Calculated properties

RPBE//rev-vdW-DF2 run on NH₃* → NH₂* + H* on Rh(111) precovered with 3.0 PF₃/nm², 1.01 nm² cell (remark: not checked against measurements) finished: reaction energy with each species adsorbed separately = 0.39 eV
r2SCAN+rVV10//rev-vdW-DF2 run on CH₃OH* → CH₂OH* + H* on Ir(211) precovered with 1.8 CH₂CHCH₂/nm², 1.09 nm² cell (remark: not checked against measurements) finished: reaction energy with each species adsorbed separately = -0.91 eV
optB88-vdW//rev-vdW-DF2 run on the reaction CH3C(C)CH3* → CH3C(C)CH2* + H* on Al/Ru-terminated RuAl(110) (remark: not checked against measurements) finished: reaction energy with each species adsorbed separately = -0.20 eV
HSE06-D3(BJ)//r2SCAN+rVV10 run on a-SiO₂ (1.4 free OH nm⁻²), etch step (*O)3SiF + HF(g) → (*O)2SiF2 + *OH (HF breaking the Si-O back bond, with a neighbouring group of the surface as the proton's relay), at the Si that starts bonded to F at 1.58, O at 1.63, O at 1.63 and O at 1.65 Å, whose 1.63 Å bond breaks, 1.45 nm² cell (remark: not checked against measurements; one patch of a glass that a learned potential made; one site of one small amorphous model; other bonds change too; the surface is metastable, as it has a lower form) finished: ΔE (separated reactants → product) = -1.23 eV
r2SCAN+rVV10//rev-vdW-DF2 run on Cl transfer from adsorbed Al(CH₃CH(CH₂)CH₃)2Cl to the Al-terminated NiAl(100) surface to leave adsorbed Al(CH₃CH(CH₂)CH₃)2 (remark: this method puts whole depositions too far uphill) finished: reaction energy with each species adsorbed separately = -0.27 eV
RPBE//r2SCAN+rVV10 run on β-phase Si₃N₄ (0001) surface functionalized with NH₂ at 6.0 groups/nm² and NH at 6.0 groups/nm², etch step (*N)2(*NH)SiCl + HCl(g) + H2O(g) → (*N)(*NH)SiCl2 + *NH + H2O(g) (HCl breaking the Si-N back bond (to *N), with H2O as the proton's relay), 1.50 nm² cell (remark: not checked against measurements) finished: overall reaction energy (isolated reactants to isolated products) = 2.57 eV, reaction energy E_rxn (separated reactants to separated products, best of the sites sampled) = 1.14 eV, reaction energy from separated reactants to adsorbed products = 2.37 eV
r2SCAN+rVV10//rev-vdW-DF2 run on transfer of the cyclopentadienyl ring from adsorbed CpHf(N(CH₃)₂)2 to the Hf/N-terminated HfN(100) surface to leave adsorbed Hf(N(CH₃)₂)2 (remark: this method puts whole depositions too far uphill) finished: reaction energy with each species adsorbed separately = 0.06 eV
rev-vdW-DF2 run on elementary step HI* → H* + I* on Cl/Mo(110) (Cl precoverage 8.9 nm⁻²), 1.12 nm² cell (remark: not checked against measurements; the layer rearranges into a higher form than its reference, and a lower one may exist) finished: reaction energy with each species adsorbed separately = -0.75 eV
HSE06-D3(BJ)//r2SCAN+rVV10 run on otherwise H-covered Si(001)-2×1, reaction GeH3SiH3(g) → GeH3* + SiH3* (dissociative adsorption) at neighbouring atoms of two dimers in one row (bare Si and bare Si), 2.36 nm² cell (remark: not checked against measurements; other bonds change too; the product isn't quite the equation's) finished: reaction energy ΔE, separated reactants → product = -1.56 eV
RPBE//r2SCAN+rVV10 run on Nb(110) clean surface, reaction Ti(NMe2)4 → Ti(NMe2)3* + NMe2* (dissociative adsorption), 1.23 nm² cell (remark: not checked against measurements) finished: best-site reaction energy, separated reactants to product (best of the sites found) = -0.21 eV
optB88-vdW//rev-vdW-DF2 run on cleavage of CH₂CHCH* into CHCHCH* and H* on the Al/Cu-terminated (101) surface of θ-phase CuAl₂ (remark: not checked against measurements; the surface itself rearranges) finished: reaction energy with each species adsorbed separately = 0.27 eV
PBE0-D3(BJ) on r2SCAN+rVV10 geometries run on a-La₂O₃, reaction La-O + H2 → La-H + H-O of one molecule with one La-O bond, at one 2.31 Å bond picked as typical, with the attacked La bonded to 5 O, and the leaving O to 4 La at angles of 98°, 103° and 124° to the bond (remark: the same calculation in r2SCAN+rVV10 missed its lab check on reaction energies; a learned potential made the glass; other bonds change too; the search is unsure in glasses with a metal; the attacked bond doesn't fully break) finished: energy of the product minus that of the free molecule plus the empty glass = 0.07 eV